Calculations on a neutral Si monovacancy (VSi) (site 2 of 3) in ordered Sn0.375Ge0.25Si0.375 (space group P3m1) (32-atom cell, from the pure elements) with PET-OMat-S (machine-learned potential) yield a formation enthalpy of 1.23 eV. With r2SCAN+rVV10, we obtain for a neutral Kr interstitial (Kr_i) in K7TaAs4 (space group Pmn2_1) (24-atom cell, from the pure elements) a formation enthalpy of 1.27 eV. Calculations on a neutral Nb monovacancy (VNb) (site 2 of 4) in Nb6WIr (space group Amm2) (32-atom cell, from the pure elements) with N12 (remark: doubtful: it includes the strain energy of another functional's geometry) yield a formation enthalpy of 2.71 eV. With DFT (PBEsol), we obtain for neutral Pd on the Sb site (PdSb) (4-fold site) in UPdSb2 (space group P4/nmm) (32-atom cell, from the pure elements) a formation enthalpy of 0.99 eV. With MS-B86bl, we obtain for a neutral Cu monovacancy (VCu) (9-fold site) in TiCu2Al3 (space group Pm) (24-atom cell, from the pure elements) (remark: doubtful: it includes the strain energy of another functional's geometry) a formation enthalpy of 0.96 eV. With PET-MAD-S 1.6 (machine-learned potential), we obtain for a neutral Ag monovacancy (VAg) (site 3 of 4) in Ag2In (space group P-6m2) (48-atom cell, Ag-rich) a formation enthalpy of 1.00 eV. With BEEF-vdW, we obtain for a neutral Pt-on-S antisite (site 5 of 8) in PtTiNb2S8 (space group P3m1) (36-atom cell, from the pure elements) (remark: doubtful: it includes the strain energy of another functional's geometry) a formation enthalpy of 2.00 eV. Calculations on a neutral Sn monovacancy (VSn) in RbSnBi (space group P6_3mc) (24-atom cell, from the pure elements) with DFT-LDA (remark: doubtful: it includes the strain energy of another functional's geometry) yield a formation enthalpy of 1.52 eV. Calculations on neutral Au on the Sn site (AuSn) (site 3 of 4) in Au7CuSn8 (space group P-3m1) (48-atom cell, from the pure elements) with r2SCAN meta-GGA (remark: doubtful) yield a formation enthalpy of 0.34 eV. With MACE-MPA-0 (machine-learned potential), we obtain for a neutral Nb interstitial in ZnNbF6 (space group P312) (24-atom cell, from the pure elements) a formation enthalpy of 2.23 eV. Calculations on a neutral S vacancy (next to 1 Ag and 3 Ni) in Ni6AgS8 (space group R-3) (30-atom cell, from the pure elements) with DFT (PBEsol) yield a formation enthalpy of 1.00 eV. With r2SCAN meta-GGA, we obtain for a neutral Ti monovacancy (v_Ti) (site 2 of 2) in Ti4VCrN6 (space group C2/m) (24-atom cell, from the pure elements) (remark: doubtful) a formation enthalpy of 3.25 eV.